amorphous InGaZnO4 with 6.9 OH per nm², surface Ga atom (bonded to 3 O, and to F of the adsorbate; 1.3 Å below the adsorbate-free surface's top heavy atom) beside reacted F2 (split into F (on Ga and Zn) and F (on Ga)), coverage 0.86 per nm² | r²SCAN ΔSCF on r²SCAN+rVV10 geometries (remark: its lab check passed, but had no case like this; one small patch, and a learned potential made the glass; the surface is metastable, as it has a lower form; its calibration, in a metal, may not carry over; other products may be lower) | binding energy E<sub>b</sub> of the gallium 2p3/2 level with respect to the vacuum level of the surface without adsorbates (calibrated to one measured line): 1122.51 eV